Computed values

compound  symmetry  system  method  remark  result
Zr<sub>7</sub>P<sub>4</sub>  P-1, triclinic  As atom occupying a P lattice site (site 4 of 4), 1 out of 16  HSE06  -  near-Fermi-level density of states (DOS, window half-width ≈ 0.4 eV) 0.465 states/eV per atom
Al<sub>5</sub>Rh<sub>6</sub>Hf  Cmmm, orthorhombic  (010)-oriented surface, 6.3 Å slab  SOGGA  doubtful: it includes the strain energy of another functional's geometry  E<sub>surf</sub> 2.25 J m-2
Bi<sub>2</sub>Mg<sub>2</sub>Sr  P-1, triclinic  Y atom occupying a Sr lattice site, 1 out of 5  TM  doubtful: it includes the strain energy of another functional's geometry  substitution energy E<sub>sub</sub> 1.37 eV
ordered CuGa<sub>0.75</sub>Al<sub>0.25</sub>Se<sub>2</sub>  P1, triclinic  neutral Al antisite on the Cu site (site 4 of 4), 32-atom host supercell  HSE06  -  theoretical widest band gap in the vicinity of the Fermi level 1.257 eV; theoretical highest occupied to lowest unoccupied eigenvalue gap 0.000 eV
Ru<sub>3</sub>V<sub>2</sub>Nb<sub>3</sub>  Amm2, orthorhombic  -  TPSS  -  theoretical electronic band gap 0.00 eV
Ni<sub>4</sub>Co<sub>2</sub>FeMn  P4/mmm, tetragonal  Pt atom occupying a Co lattice site (next to 4 Mn and 8 Ni), 1 out of 8  PBEsol  -  lattice parameter along the a axis 3.489 angstrom; unit-cell parameter c 7.125 angstrom; ⟨d<sub>NN</sub>⟩ (dopant site, 12-fold coordination) 2.543 angstrom; ΔV/V (per-atom volumes) 1.795 %
A15 Mo3Al  Pm-3n  Bi substituting for Al, 1 in 8  HSE06  -  near-Fermi-level density of states (DOS, window half-width ≈ 0.4 eV) 0.397 states/eV per atom
Cu<sub>2</sub>Ca<sub>2</sub>Si  C2/c, monoclinic  (010)-oriented surface, 11.0 Å slab  r²SCAN+D3(BJ)  -  workfunction 3.18 eV
LaIrSbO  P4/nmm  (100) surface, 10.5 Å film  HSE06  -  near-Fermi-level density of states (DOS, window half-width ≈ 0.2 eV) 0.201 states/eV per atom
Zr<sub>2</sub>ScBa<sub>3</sub>O<sub>9</sub>  P-3m1, trigonal  K atom occupying a Ba lattice site (site 2 of 2), 1 out of 6  PBEsol  -  near-Fermi-level density of states (DOS, window half-width ≈ 0.4 eV) 0.695 states/eV per atom
Ru<sub>3</sub>Ti<sub>2</sub>Sc  P4/mmm, tetragonal  neutral Ru vacancy (next to 6 Ru and 8 Ti), 54-atom host supercell  HSE06  -  near-Fermi-level density of states (DOS, window half-width ≈ 0.4 eV) 0.308 states/eV per atom
Pb<sub>5</sub>SnS<sub>3</sub>Te<sub>3</sub>  Cm, monoclinic  -  r²SCAN  -  average distance d<sub>avg</sub> from Te to the 6 nearest atoms 3.223 angstrom